Relaxed structures from a DFT study of C on Si's site near the interface of SiO2 on the polar faces of 4H-SiC

They can include metastable forms and reference structures, such as a clean host or a free molecule. Learned potentials proposed many of the starting structures, and made any amorphous part.

A periodic cell (C92H8O63Si119, charge +1, net moment 1 μB), relaxed in HSE06:
282
Lattice="11.0972 0 0 -0.4268 11.089 0 -0.8096 0.6209 25.9901" pbc="T T T"
C 4.028 4.598 0.499
C 3.114 7.618 0.65
C 7.895 1.049 0.731
C 4.866 1.6 0.67
C 0.911 5.295 0.72
C 6.096 6.857 0.702
C 8.18 9.057 0.656
C 10.773 0.121 0.76
C 1.825 2.377 0.773
C 9.947 3.054 0.79
C 6.978 3.884 0.788
C 9.124 6.08 0.782
C 0.115 8.29 0.8
C 5.236 9.807 0.81
C 2.239 10.545 0.775
Si 2.702 5.832 1.167
Si 3.563 2.886 1.259
Si 5.688 5.119 1.311
Si 7.794 7.328 1.336
Si 6.963 10.338 1.3
Si 1.388 0.66 1.394
Si 6.54 2.174 1.366
Si 0.545 3.577 1.395
Si 8.683 4.327 1.393
Si -0.284 6.582 1.435
Si 4.818 8.072 1.361
Si 1.827 8.805 1.366
Si 9.913 9.506 1.364
Si 3.955 11.02 1.395
Si 9.565 1.373 1.504
C 2.708 5.831 3.119
C 6.544 2.146 3.242
C 3.575 2.889 3.171
C 5.684 5.107 3.201
C 7.83 7.325 3.218
C 4.832 8.064 3.23
C 1.855 8.797 3.241
C 9.944 9.52 3.245
C 6.983 10.312 3.2
C 1.415 0.663 3.265
C 9.551 1.388 3.333
C 0.571 3.605 3.266
C 8.691 4.36 3.261
C -0.269 6.568 3.284
C 3.981 11.027 3.257
Si 2.296 4.119 3.828
Si 4.403 6.332 3.834
Si 6.548 8.567 3.844
Si 6.122 0.426 3.875
Si 3.134 1.172 3.87
Si 0.162 1.894 3.928
Si 8.253 2.635 3.895
Si 5.266 3.383 3.854
Si 10.401 4.843 3.897
Si 7.396 5.597 3.855
Si 1.453 7.061 3.853
Si 9.537 7.803 3.886
Si 3.558 9.297 3.881
Si 0.568 10.02 3.884
Si 8.681 10.751 3.905
C 5.282 3.377 5.746
C 2.313 4.121 5.733
C 7.412 5.597 5.742
C 4.422 6.338 5.73
C 1.464 7.067 5.744
C 6.56 8.563 5.736
C 6.137 0.414 5.758
C 3.151 1.169 5.764
C 0.168 1.894 5.797
C 8.265 2.631 5.771
C 10.412 4.847 5.77
C 9.554 7.806 5.765
C 3.575 9.299 5.766
C 0.587 10.025 5.773
C 8.693 10.752 5.779
Si 1.45 0.664 6.409
Si 9.549 1.394 6.39
Si 6.556 2.135 6.384
Si 3.583 2.889 6.393
Si 0.611 3.627 6.384
Si 8.699 4.361 6.376
Si 5.702 5.109 6.364
Si 2.734 5.839 6.387
Si -0.244 6.576 6.373
Si 7.837 7.327 6.366
Si 4.856 8.062 6.377
Si 1.876 8.793 6.394
Si 9.98 9.528 6.404
Si 6.986 10.275 6.402
Si 4.006 11.022 6.398
C 8.716 4.357 8.25
C 5.712 5.111 8.243
C -0.227 6.582 8.245
C 7.847 7.333 8.237
C 1.463 0.668 8.295
C 9.561 1.39 8.258
C 6.565 2.125 8.261
C 3.598 2.884 8.286
C 0.63 3.628 8.258
C 2.744 5.841 8.28
C 4.872 8.063 8.267
C 1.891 8.796 8.28
C 9.995 9.534 8.284
C 6.999 10.279 8.288
C 4.019 11.02 8.289
Si 6.979 3.856 8.838
Si 9.15 6.116 8.827
Si 7.861 0.917 8.921
Si 4.87 1.651 8.944
Si 1.896 2.401 8.928
Si 10.028 3.105 8.851
Si 4.021 4.608 8.919
Si 1.04 5.346 8.914
Si 6.152 6.83 8.89
Si 3.175 7.565 8.919
Si 0.185 8.3 8.907
Si 8.284 9.046 8.909
Si 5.296 9.783 8.926
Si 2.319 10.521 8.921
Si -0.678 11.266 8.913
C 10.055 3.093 10.709
C 6.984 3.846 10.687
C 9.163 6.122 10.673
C 7.879 0.922 10.828
C 1.908 2.41 10.832
C 4.038 4.609 10.822
C 1.053 5.343 10.821
C 6.168 6.829 10.783
C 3.194 7.568 10.822
C 0.196 8.296 10.796
C 8.296 9.047 10.801
C 5.311 9.784 10.826
C 2.33 10.523 10.808
C -0.667 11.275 10.802
C 4.881 1.65 10.869
Si 8.734 4.354 11.092
Si 1.476 0.675 11.411
Si 5.774 5.091 11.387
Si -0.255 6.562 11.402
Si 7.885 7.299 11.389
Si 1.901 8.799 11.427
Si 10.017 9.543 11.401
Si 7.021 10.281 11.445
Si 9.591 1.427 11.457
Si 6.608 2.162 11.455
Si 3.604 2.902 11.501
Si 0.607 3.623 11.46
Si 2.768 5.844 11.456
Si 4.906 8.058 11.462
Si 4.028 10.998 11.483
C 8.753 4.338 12.814
C 1.495 0.677 13.268
C 5.832 5.078 13.264
C -0.27 6.533 13.303
C 7.915 7.269 13.284
C 1.898 8.795 13.307
C 10.033 9.56 13.271
C 7.033 10.282 13.335
C 9.601 1.456 13.433
C 6.636 2.173 13.387
C 0.581 3.63 13.417
C 2.802 5.861 13.361
C 4.94 8.052 13.398
C 4.041 10.98 13.407
C 3.599 2.922 13.46
Si 10.207 4.794 13.845
Si 7.652 5.436 13.787
Si 9.61 7.815 13.849
Si 8.371 2.883 13.874
Si 4.578 6.297 13.921
Si 1.438 7.069 13.905
Si 0.638 10.047 13.894
Si 8.745 10.779 13.928
Si 6.186 0.43 13.986
Si 3.184 1.148 13.96
Si 0.248 1.875 13.99
Si 5.367 3.413 13.957
Si 2.271 4.198 14.042
Si 6.682 8.526 13.961
Si 3.587 9.213 14.029
C 8.732 4.41 15.129
H 1.288 7.133 15.357
O 9.554 7.948 15.479
O 0.71 10.219 15.542
O 6.077 0.443 15.614
O 3.002 1.031 15.594
O 0.483 1.664 15.649
O 5.55 3.619 15.588
O 4.848 6.161 15.551
O 7.011 8.568 15.593
O 8.752 10.523 15.559
O 2.059 4.491 15.665
O 3.427 8.934 15.654
Si 8.506 9.013 16.122
Si 1.581 0.548 16.222
H 8.715 4.458 16.213
Si 5.254 4.912 16.512
H 10.507 1.824 16.966
Si 2.491 5.149 17.086
O 2.555 6.764 17.095
Si 3.204 8.25 17.113
Si 6.302 0.74 17.171
O 7.512 1.8 17.298
O 3.961 4.571 17.416
O 6.349 5.27 17.642
O 8.778 8.98 17.69
O 10.121 1.622 17.831
O 1.306 11.506 17.829
O 4.993 1.387 17.896
O 4.63 8.228 17.867
O 6.188 10.412 17.906
O 2.23 9.127 18.054
Si 8.717 2.21 18.29
O 1.609 4.606 18.327
O 8.802 3.825 18.454
O 9.04 6.525 18.683
Si 5.679 9.102 18.709
Si 8.467 8.018 18.939
Si 1.617 10.327 18.918
O 6.861 8.089 19.121
Si 4.679 2.218 19.249
Si 5.986 5.038 19.242
O 3.124 2.622 19.327
O 5.629 3.476 19.448
Si 8.801 5.109 19.44
Si 2.014 3.738 19.639
O 0.25 9.902 19.63
O 8.373 1.481 19.7
H 4.925 5.916 19.726
O 7.336 5.254 20.111
O 5.016 9.636 20.096
O 0.663 3.024 20.159
O 2.636 10.691 20.173
O 9.143 8.631 20.259
O 5.043 1.228 20.501
O 9.917 4.888 20.58
Si 4.151 10.81 20.734
Si -0.831 9.649 20.784
O 2.545 4.694 20.866
Si 8.997 1.176 21.137
Si -0.378 3.647 21.234
O 9.597 11.043 21.231
O 9.714 2.5 21.693
O 1.134 6.699 21.794
O 7.664 0.797 22.045
O -0.154 8.981 22.087
Si 1.748 5.248 22.165
O 4.567 10.578 22.397
O 0.509 4.229 22.465
Si 0.211 7.586 22.778
O 9.962 6.762 23.187
C 4.977 11.214 23.428
O 2.603 5.426 23.519
O 4.874 1.233 23.757
O 8.743 4.484 24.119
O 1.102 7.865 24.104
O 4.217 3.599 24.239
O 6.521 8.355 24.245
O 5.889 10.766 24.186
O 9.701 2.08 24.326
O 5.077 5.978 24.326
O 3.861 8.178 24.279
O 2.294 10.116 24.349
O 8.459 10.548 24.267
O 2.457 1.599 24.419
O -0.134 11.185 24.361
Si 9.527 5.888 24.472
Si 3.724 5.093 24.625
Si 3.926 2.15 24.816
Si 5.239 7.509 24.835
Si 2.375 8.553 24.804
Si 7.148 9.755 24.798
Si 1.367 11.295 24.933
Si 9.516 11.673 24.891
Si 8.712 3.144 25.057
O 7.357 2.144 25.333
O -0.175 5.663 25.304
O 8.483 6.797 25.334
H 0.932 3.015 25.67
H 6.209 4.491 25.686
H -0.695 8.859 25.696
H 4.352 10.421 25.715

A periodic cell (C92H8O63Si119), relaxed in HSE06:
282
Lattice="11.0972 0 0 -0.4268 11.089 0 -0.8096 0.6209 25.9901" pbc="T T T"
C 4.047 4.603 0.509
C 4.892 1.615 0.723
C 0.932 5.299 0.729
C 6.128 6.86 0.711
C 3.143 7.622 0.657
C 8.242 9.034 0.73
C 10.81 0.12 0.778
C 7.925 1.059 0.755
C 1.854 2.381 0.786
C 9.979 3.056 0.807
C 7.003 3.888 0.801
C 9.149 6.076 0.809
C 0.151 8.291 0.816
C 5.259 9.806 0.837
C 2.276 10.554 0.786
Si 2.725 5.837 1.17
Si 3.587 2.896 1.282
Si 5.709 5.122 1.313
Si 6.996 10.336 1.306
Si 1.421 0.663 1.405
Si 6.569 2.181 1.395
Si 0.572 3.581 1.404
Si 8.709 4.324 1.406
Si -0.256 6.584 1.447
Si 7.824 7.317 1.375
Si 4.843 8.071 1.373
Si 1.862 8.81 1.372
Si 9.959 9.505 1.399
Si 3.983 11.025 1.421
Si 9.6 1.373 1.516
C 2.728 5.833 3.124
C 3.594 2.894 3.188
C 5.704 5.108 3.206
C 7.85 7.319 3.246
C 4.854 8.062 3.242
C 1.881 8.8 3.249
C 7.007 10.311 3.208
C 1.441 0.665 3.276
C 9.575 1.387 3.344
C 6.568 2.15 3.263
C 0.593 3.607 3.275
C 8.712 4.359 3.272
C -0.247 6.57 3.295
C 9.976 9.521 3.27
C 4.004 11.028 3.277
Si 2.315 4.124 3.838
Si 4.423 6.332 3.84
Si 6.146 0.427 3.886
Si 3.157 1.175 3.883
Si 0.186 1.894 3.935
Si 8.277 2.635 3.907
Si 5.286 3.387 3.865
Si 10.422 4.843 3.904
Si 7.414 5.593 3.868
Si 1.475 7.064 3.859
Si 9.56 7.802 3.9
Si 6.568 8.568 3.855
Si 3.582 9.297 3.891
Si 0.596 10.022 3.897
Si 8.704 10.75 3.914
C 2.329 4.123 5.738
C 4.438 6.337 5.734
C 1.481 7.067 5.747
C 6.576 8.562 5.743
C 6.155 0.413 5.764
C 3.168 1.17 5.771
C 0.186 1.894 5.8
C 8.282 2.631 5.777
C 5.298 3.378 5.752
C 10.428 4.847 5.773
C 7.426 5.593 5.75
C 9.57 7.804 5.772
C 3.593 9.298 5.772
C 0.608 10.025 5.78
C 8.71 10.751 5.784
Si 1.468 0.665 6.413
Si 9.565 1.393 6.392
Si 6.572 2.135 6.388
Si 3.599 2.891 6.397
Si 0.626 3.627 6.386
Si 8.714 4.36 6.38
Si 5.716 5.108 6.371
Si 2.75 5.84 6.391
Si -0.228 6.576 6.376
Si 7.852 7.324 6.37
Si 4.872 8.061 6.382
Si 1.894 8.791 6.398
Si 9.998 9.527 6.406
Si 7.002 10.274 6.406
Si 4.024 11.022 6.403
C 8.726 4.357 8.247
C 5.722 5.109 8.244
C -0.214 6.581 8.243
C 7.858 7.33 8.236
C 1.475 0.667 8.29
C 9.57 1.389 8.253
C 6.575 2.124 8.26
C 3.61 2.885 8.284
C 0.64 3.629 8.253
C 2.757 5.84 8.278
C 4.883 8.06 8.266
C 1.904 8.792 8.277
C 10.007 9.531 8.28
C 7.009 10.277 8.285
C 4.032 11.019 8.288
Si 10.037 3.104 8.846
Si 6.988 3.855 8.839
Si 9.162 6.114 8.826
Si 7.869 0.915 8.916
Si 4.878 1.65 8.947
Si 1.907 2.402 8.921
Si 4.03 4.607 8.923
Si 1.052 5.348 8.911
Si 6.162 6.828 8.893
Si 3.188 7.563 8.922
Si 0.198 8.299 8.905
Si 8.293 9.043 8.904
Si 5.306 9.78 8.927
Si 2.331 10.518 8.916
Si -0.669 11.264 8.904
C 10.057 3.092 10.696
C 6.987 3.842 10.681
C 9.173 6.119 10.667
C 7.879 0.917 10.813
C 1.911 2.412 10.812
C 4.043 4.608 10.819
C 1.063 5.347 10.807
C 6.173 6.824 10.778
C 3.203 7.565 10.818
C 0.206 8.294 10.788
C 8.299 9.04 10.787
C 5.315 9.778 10.821
C 2.338 10.518 10.792
C -0.666 11.272 10.781
C 4.881 1.649 10.866
Si 8.738 4.352 11.086
Si 1.481 0.672 11.38
Si 9.587 1.422 11.439
Si 0.611 3.63 11.439
Si 5.778 5.087 11.388
Si -0.244 6.56 11.397
Si 7.89 7.293 11.383
Si 1.913 8.797 11.427
Si 10.019 9.54 11.381
Si 7.026 10.275 11.438
Si 6.611 2.156 11.451
Si 3.599 2.903 11.501
Si 2.776 5.845 11.46
Si 4.912 8.053 11.468
Si 4.031 10.993 11.481
C 8.75 4.335 12.804
C 1.493 0.676 13.217
C 10.029 9.553 13.236
C 5.832 5.068 13.258
C -0.26 6.53 13.292
C 7.918 7.259 13.266
C 1.909 8.798 13.304
C 7.035 10.273 13.318
C 9.59 1.449 13.396
C 6.634 2.164 13.373
C 0.576 3.643 13.368
C 2.806 5.866 13.358
C 4.945 8.042 13.397
C 4.038 10.976 13.392
C 3.58 2.926 13.452
Si 10.205 4.792 13.831
Si 7.65 5.429 13.784
Si 9.614 7.809 13.822
Si 0.63 10.048 13.846
Si 3.174 1.143 13.939
Si 0.24 1.888 13.901
Si 8.367 2.877 13.863
Si 5.355 3.398 13.944
Si 4.585 6.286 13.938
Si 1.446 7.076 13.911
Si 8.746 10.767 13.913
Si 6.185 0.417 13.977
Si 6.686 8.517 13.952
Si 2.242 4.219 14.054
Si 3.601 9.211 14.052
C 8.736 4.404 15.119
H 1.306 7.166 15.362
O 9.564 7.932 15.443
O 0.47 1.731 15.532
O 0.648 10.239 15.473
O 8.754 10.495 15.537
O 6.071 0.389 15.587
O 2.957 1.011 15.558
O 5.511 3.568 15.563
O 1.931 4.6 15.645
O 4.865 6.12 15.555
O 7.019 8.54 15.575
O 3.503 8.921 15.673
Si 1.495 0.58 16.137
Si 8.514 8.985 16.107
H 8.721 4.454 16.203
Si 5.181 4.83 16.52
H 10.482 1.981 16.759
Si 2.413 5.211 17.099
Si 6.275 0.711 17.156
O 7.435 1.837 17.211
O 2.606 6.827 17.151
Si 3.216 8.346 17.188
O 3.831 4.506 17.321
O 10.068 1.688 17.578
O 1.459 0.506 17.712
O 6.231 5.099 17.695
O 8.83 8.885 17.655
O 4.935 1.182 17.874
O 2.151 9.273 17.94
O 6.334 10.402 17.856
O 4.579 8.411 18.074
Si 8.691 2.204 18.154
O 1.515 4.688 18.339
O 8.768 3.795 18.441
O 8.893 6.421 18.778
Si 5.786 9.202 18.794
Si 1.727 10.591 18.797
Si 8.52 7.977 18.946
Si 5.746 4.673 19.249
O 6.931 8.123 19.163
Si 4.316 1.727 19.323
O 2.913 2.604 19.29
O 5.308 3.159 19.308
O 8.473 1.352 19.505
Si 8.59 5.002 19.499
O 2.929 11.322 19.517
Si 1.855 3.72 19.619
H 4.737 5.623 19.731
O 0.568 10.074 19.814
O 0.442 3.075 20.114
O 7.106 4.956 20.118
O 9.41 8.601 20.129
O 5.451 9.85 20.253
O 5.153 1.287 20.731
O 9.647 4.82 20.714
Si -0.661 9.68 20.745
O 2.399 4.601 20.904
Si 8.913 1.035 21
O 9.607 10.992 21.168
Si 5.606 11.152 21.154
Si -0.582 3.578 21.26
O 9.514 2.378 21.679
O 7.098 11.57 21.662
O 1.073 6.617 21.849
O -0.102 8.991 22.107
Si 1.621 5.135 22.201
O 0.346 4.146 22.491
O 5.054 10.6 22.679
Si 0.215 7.591 22.794
O 9.94 6.817 23.232
O 2.52 5.29 23.553
C 5.256 11.266 23.732
O 5.018 1.225 23.971
O 8.75 4.495 24.145
O 1.131 7.857 24.117
O 9.695 2.066 24.344
O 4.296 3.612 24.288
O 5.042 6.007 24.313
O 3.889 8.213 24.294
O 6.536 8.402 24.267
O 8.598 10.458 24.329
O 2.542 1.617 24.441
O 2.325 10.125 24.361
O -0.066 11.249 24.364
Si 9.527 5.906 24.487
Si 3.711 5.086 24.616
O 6.118 10.911 24.586
Si 5.256 7.529 24.839
Si 2.395 8.565 24.805
Si 3.989 2.175 24.882
Si 7.282 9.708 24.895
Si 1.428 11.321 24.94
Si 9.574 11.67 24.906
Si 8.734 3.153 25.075
O -0.175 5.672 25.319
O 7.366 2.191 25.367
O 8.477 6.807 25.36
H 0.968 3.02 25.682
H 6.226 4.484 25.699
H -0.669 8.869 25.712
H 4.337 10.404 25.747

A periodic cell (C92H8O63Si119), relaxed in HSE06:
282
Lattice="11.0972 0 0 -0.4268 11.089 0 -0.8096 0.6209 25.9901" pbc="T T T"
C 4.083 4.611 0.471
C 4.984 1.604 0.598
C 3.168 7.615 0.622
C 8.253 9.066 0.643
C 7.976 1.05 0.746
C 1.903 2.378 0.74
C 0.965 5.3 0.708
C 6.156 6.861 0.675
C 2.333 10.563 0.734
C 10.861 0.126 0.757
C 10.017 3.061 0.796
C 7.045 3.891 0.779
C 9.178 6.085 0.795
C 0.18 8.298 0.787
C 5.313 9.807 0.768
Si 2.759 5.835 1.144
Si 3.657 2.876 1.191
Si 5.745 5.127 1.278
Si 7.849 7.345 1.317
Si 4.878 8.079 1.319
Si 1.898 8.82 1.328
Si 9.973 9.512 1.346
Si 7.033 10.337 1.277
Si 4.05 11.038 1.343
Si 1.473 0.662 1.367
Si 6.612 2.176 1.354
Si 0.617 3.577 1.376
Si 8.743 4.332 1.394
Si -0.225 6.591 1.424
Si 9.645 1.372 1.502
C 3.636 2.889 3.134
C 2.757 5.835 3.104
C 1.477 0.667 3.247
C 6.601 2.153 3.236
C 5.733 5.113 3.181
C 7.876 7.331 3.209
C 4.881 8.071 3.204
C 1.908 8.806 3.216
C 9.997 9.524 3.236
C 7.036 10.315 3.189
C 4.043 11.034 3.225
C 9.609 1.39 3.333
C 0.628 3.607 3.254
C 8.741 4.362 3.262
C -0.22 6.574 3.277
Si 3.194 1.176 3.842
Si 5.316 3.388 3.832
Si 2.353 4.118 3.803
Si 7.442 5.603 3.84
Si 4.451 6.339 3.809
Si 1.503 7.069 3.833
Si 6.593 8.574 3.826
Si 6.174 0.431 3.857
Si 0.22 1.894 3.914
Si 8.305 2.636 3.887
Si 10.453 4.845 3.883
Si 9.582 7.808 3.872
Si 3.61 9.307 3.851
Si 0.62 10.025 3.864
Si 8.729 10.752 3.892
C 6.173 0.417 5.748
C 3.189 1.172 5.748
C 5.317 3.382 5.734
C 2.351 4.122 5.719
C 7.446 5.6 5.734
C 4.457 6.343 5.715
C 1.499 7.072 5.732
C 6.592 8.566 5.726
C 3.611 9.304 5.748
C 0.207 1.896 5.788
C 8.301 2.632 5.766
C 10.45 4.849 5.762
C 9.587 7.808 5.757
C 0.623 10.028 5.761
C 8.727 10.754 5.773
Si 1.487 0.667 6.395
Si 9.584 1.395 6.38
Si 6.589 2.138 6.372
Si 3.618 2.891 6.379
Si 0.648 3.628 6.372
Si 8.732 4.363 6.364
Si 5.733 5.113 6.351
Si 2.767 5.842 6.371
Si -0.211 6.58 6.36
Si 7.867 7.33 6.354
Si 4.887 8.067 6.362
Si 1.911 8.797 6.378
Si 10.014 9.531 6.392
Si 7.018 10.278 6.391
Si 4.04 11.026 6.384
C 8.734 4.359 8.243
C 5.729 5.113 8.235
C -0.208 6.584 8.238
C 7.865 7.335 8.231
C 1.484 0.669 8.287
C 9.581 1.391 8.253
C 6.583 2.127 8.256
C 3.617 2.885 8.279
C 0.65 3.628 8.251
C 2.762 5.842 8.271
C 4.888 8.066 8.259
C 1.91 8.798 8.272
C 10.015 9.536 8.278
C 7.017 10.281 8.283
C 4.037 11.021 8.283
Si 10.044 3.106 8.845
Si 6.994 3.859 8.831
Si 9.166 6.117 8.819
Si 7.877 0.919 8.915
Si 4.885 1.652 8.939
Si 1.913 2.401 8.922
Si 4.037 4.608 8.912
Si 1.056 5.346 8.905
Si 6.166 6.833 8.884
Si 3.191 7.567 8.912
Si 0.202 8.302 8.899
Si 8.3 9.048 8.901
Si 5.311 9.785 8.921
Si 2.335 10.523 8.916
Si -0.66 11.267 8.906
C 10.055 3.093 10.707
C 6.984 3.848 10.682
C 9.165 6.121 10.667
C 7.88 0.924 10.826
C 1.909 2.408 10.83
C 4.039 4.608 10.819
C 1.053 5.34 10.815
C 6.165 6.832 10.782
C 3.193 7.569 10.819
C 0.198 8.296 10.792
C 8.298 9.048 10.796
C 5.31 9.785 10.827
C 2.329 10.524 10.808
C -0.665 11.275 10.799
C 4.88 1.649 10.871
Si 8.734 4.354 11.09
Si 1.473 0.676 11.417
Si 5.772 5.093 11.387
Si -0.255 6.56 11.395
Si 7.883 7.3 11.383
Si 1.901 8.8 11.429
Si 10.017 9.544 11.398
Si 7.021 10.282 11.444
Si 9.59 1.426 11.458
Si 6.606 2.165 11.454
Si 3.601 2.902 11.504
Si 0.605 3.619 11.46
Si 2.765 5.843 11.45
Si 4.9 8.062 11.467
Si 4.023 10.997 11.491
C 8.74 4.336 12.814
C 1.475 0.677 13.277
C 5.817 5.082 13.268
C -0.283 6.529 13.295
C 7.901 7.267 13.276
C 1.881 8.795 13.31
C 10.02 9.557 13.269
C 7.017 10.28 13.335
C 9.584 1.45 13.439
C 6.619 2.178 13.388
C 0.562 3.621 13.418
C 2.783 5.858 13.352
C 4.915 8.056 13.412
C 4.018 10.978 13.42
C 3.58 2.923 13.469
Si 10.193 4.79 13.845
Si 7.638 5.435 13.789
Si 9.597 7.811 13.84
Si 8.356 2.88 13.876
Si 4.551 6.297 13.921
Si 1.422 7.067 13.898
Si 0.62 10.046 13.902
Si 8.728 10.77 13.937
Si 6.167 0.431 13.983
Si 3.159 1.148 13.976
Si 0.224 1.867 14.019
Si 5.347 3.417 13.966
Si 2.242 4.201 14.048
Si 6.663 8.522 13.958
Si 3.555 9.21 14.069
C 8.718 4.406 15.132
H 1.272 7.129 15.348
O 9.539 7.931 15.469
O 0.682 10.212 15.549
O 6.054 0.458 15.603
O 2.95 1.033 15.607
O 5.505 3.636 15.597
O 4.776 6.165 15.55
O 6.989 8.548 15.587
O 8.734 10.497 15.566
O 0.421 1.642 15.683
O 1.977 4.513 15.66
O 3.336 8.934 15.7
Si 8.484 8.983 16.124
H 8.699 4.444 16.217
Si 1.536 0.539 16.254
Si 5.165 4.921 16.521
Si 2.378 5.147 17.107
O 2.431 6.766 17.136
Si 6.184 0.736 17.176
H 10.323 1.682 17.235
Si 3.067 8.265 17.179
O 7.4 1.77 17.387
O 3.856 4.576 17.401
O 6.243 5.306 17.656
O 8.747 8.903 17.687
O 4.846 1.416 17.803
O 4.503 8.218 17.913
O 6.054 10.391 17.877
O 1.254 11.492 17.858
O 9.931 1.455 18.085
O 2.075 9.114 18.145
O 1.477 4.572 18.324
Si 8.524 2.106 18.495
O 8.664 3.726 18.6
Si 5.586 9.091 18.722
O 8.922 6.441 18.751
Si 8.4 7.966 18.95
Si 1.537 10.365 19.034
O 6.792 8.084 19.095
Si 4.512 2.227 19.172
Si 5.827 5.067 19.246
O 2.94 2.579 19.289
O 5.416 3.52 19.383
Si 8.639 5.046 19.541
Si 1.824 3.682 19.65
H 4.781 5.972 19.711
O 0.126 10.14 19.791
O 8.029 1.41 19.877
O 4.975 9.638 20.106
O 0.457 2.992 20.187
O 7.156 5.237 20.155
O 9.128 8.584 20.233
O 2.624 10.676 20.241
O 4.972 1.261 20.374
O 9.709 4.814 20.721
Si 4.18 10.853 20.792
O 2.385 4.613 20.876
Si 10.086 9.713 20.863
Si -0.583 3.539 21.321
Si 8.527 1.105 21.384
O 9.123 10.92 21.375
O 9.461 2.398 21.758
O 1.034 6.64 21.798
O -0.249 9.001 22.11
Si 1.62 5.176 22.192
O 7.199 0.916 22.346
O 4.763 10.784 22.346
O 0.375 4.149 22.504
Si 0.173 7.601 22.773
C 5.648 11.556 23.106
O 9.931 6.78 23.204
O 2.55 5.367 23.505
O 5.398 1.544 23.634
O 8.776 4.475 24.123
O 1.121 7.851 24.067
O 4.277 3.647 24.21
O 6.601 8.361 24.248
O 6.082 10.804 24.172
O 2.775 1.506 24.299
O 9.766 2.086 24.339
O 5.096 6 24.282
O 3.897 8.153 24.252
O 2.324 10.066 24.301
O 8.664 10.478 24.308
O 0.014 11.328 24.326
Si 9.546 5.883 24.48
Si 3.742 5.107 24.576
Si 4.24 2.119 24.66
Si 5.3 7.53 24.796
Si 2.411 8.527 24.764
Si 7.238 9.8 24.756
Si 1.528 11.324 24.877
Si 9.638 11.679 24.884
Si 8.776 3.142 25.068
O -0.143 5.668 25.295
O 8.505 6.777 25.349
O 7.44 2.15 25.36
H 0.997 3.007 25.636
H 6.271 4.497 25.675
H -0.648 8.866 25.683
H 4.477 10.437 25.663
